At the MACE-MPA-0 (machine-learned potential) level, a 2D sheet of GeS (biaxially strained in plane by +1.5%) shows an E$_{strain}$ of 2.568 meV per atom and a mean in-plane stress (σ$_{xx}$ + σ$_{yy}$)/2 (negative in compression) of 0.644 N/m.
According to Stillinger-Weber (force field), Hg$_{4}$SSe$_{3}$ (Pm) has a V/N of 27.3 Å³ per atom.
At the WC level, CaMn$_{2}$Pb$_{2}$ (I4/mmm) (magnetic ordering: ferromagnetic) shows a mean density of states in a window of roughly ±0.4 eV centred on E$_{F}$ of 0.718 states/eV per atom, a spin polarisation of the electronic states near the Fermi level of -32.54 % and a max. atomic spin moment m$_{s}$ of 3.825 μ_B.
According to LDA, Sc$_{6}$InAlN$_{8}$ (P-42m) has a m$_{e}$* of 0.38 m_e.